DFT results

1. α-AlF3(01-12) at its sixfold site, reaction Al* + 3 F* + 2 PEt3(g) → Al vacancy + AlF3(PEt3)2(g) at a top Al atom (originally bonded to 6 F), 1.92 nm² cell: ωB97M-V//r2SCAN+rVV10 (remark: not checked against measurements) energy of the overall reaction per atom removed 3.25 eV
2. fluorinated m-ZrO₂(1̄11), F areal density 18.0 × 10¹⁴ cm⁻², reaction Zr* + 4 F* + Si(CH3)3(OCH3)(g) → Zr vacancy + ZrF3(OCH3)(g) + SiF(CH3)3(g) at a top Zr atom (originally bonded to 6 F; already out on the surface, 6.4 Å from its lattice site), rebuilt surface geometry, in-plane cell area 1.33 nm²: ωB97M-V//r2SCAN+rVV10 (remark: r2SCAN+rVV10 missed its lab check on which materials etch; the surface has many rebuilt forms, and lower ones may exist; the surface is metastable, as it has a lower form) energy of the overall reaction per atom removed 2.37 eV